DFT results

Q: What does DFT (PBE) give for ordered Mg0.5Zn0.5CuO2 [Pmmm, #47]?
A: The E_form is -1.2 eV per atom.

Q: What does DFT-LDA give for ordered Sr0.5Ca0.5PbO3 [I-42m, #121]?
A: The E_form is -2.0 eV per atom.

Task: estimate the rev-vdW-DF2 result for MoReS4 [P-6m2, #187].
Answer: E_form -0.7 eV per atom

Task: estimate the SevenNet-l3i5+D3(BJ) (machine-learned potential) result for PbGeSi2O8 [C2, #5].
Answer: E_form -1.9 eV per atom

Q: What does DFT-LDA give for Pd3TeSe5 [P31m, #157] (remark: doubtful: it includes the strain energy of another functional's geometry)?
A: The E_form is -0.4 eV per atom.

Q: What does SevenNet-0 (machine-learned potential) give for Sr2SbNbO6 [P4/mmm]?
A: The E_form is -2.4 eV per atom.

Q: What does DFT (PBE) give for V2IrB2 [Pnnm, #58]?
A: The E_form is -0.7 eV per atom.

Q: What does DFT (PBEsol) give for Nd2Li3Ag [R-3m, #166]?
A: The E_form is 0.0 eV per atom.

Q: What does PW91 give for Co4InGe [P-6m2, #187] (remark: doubtful: it includes the strain energy of another functional's geometry)?
A: The E_form is 0.2 eV per atom.

Experiment gives ZrO2 (phase not stated) a formation enthalpy of -1097.5 kJ/mol (298 K).
Task: estimate the DFT-LDA result for anatase-type ZrO2 [I41/amd].
Answer: E_form -3.8 eV per atom

Task: estimate the DFT (PBE) result for Mg10PdNi3 [P6_3/mmc, #194].
Answer: E_form -0.2 eV per atom

Q: What does DFT (PBE) give for CoPt2NiAl4 [Amm2, #38] (remark: doubtful: it includes the strain energy of another functional's geometry)?
A: The E_form is -0.8 eV per atom.